First-principles data

rhombohedral Na$_{2}$MgHgF$_{6}$ [R3] by revTPSS → calculated minimum vertical band gap 3.265 eV
tetragonal Zr$_{4}$AgGa [I422] by MS-PBEl → V/N 20.7 Å³ per atom
orthorhombic CaO$_{3}$ [Aea2], under biaxial strain of +0.5% in the (001) plane by r²SCAN → V/N 12.1 Å³ per atom
antiperovskite Sc$_{3}$InN [Pm$\bar{3}$m], uniaxially strained by -2% along [111] by LDA → D(E) averaged from about 0.2 eV below to about 0.2 eV above E$_{F}$ 0.434 states/eV per atom, energy difference ΔE with respect to the unstrained lattice 4.781 meV/atom, tension-positive uniaxial stress -4.526 GPa